crystal	space group	functional	result
triclinic C10H18CaO5	P-1, #2	r²SCAN+rVV10	average QTAIM atomic volume of Ca 12.0 Å^3; average QTAIM atomic volume of H 6.4 Å^3; average QTAIM atomic volume of C 7.5 Å^3; average QTAIM atomic volume of O 16.5 Å^3
trigonal CdMnSnCl6	P-31c, #163	r²SCAN+U+rVV10	average QTAIM atomic volume of Cd 15.7 Å^3; average QTAIM atomic volume of Mn 11.2 Å^3; average QTAIM atomic volume of Sn 22.5 Å^3; average QTAIM atomic volume of Cl 30.0 Å^3
orthorhombic In2AlN3	Cmc21, #36	r2SCAN meta-GGA	average QTAIM atomic volume of In 14.8 Å^3; average QTAIM atomic volume of Al 3.9 Å^3; average QTAIM atomic volume of N 16.0 Å^3
orthorhombic KMgAuSe2	Cmme, #67	r²SCAN+rVV10	average QTAIM atomic volume of K 22.8 Å^3; average QTAIM atomic volume of Mg 6.3 Å^3; average QTAIM atomic volume of Au 28.2 Å^3; average QTAIM atomic volume of Se 37.6 Å^3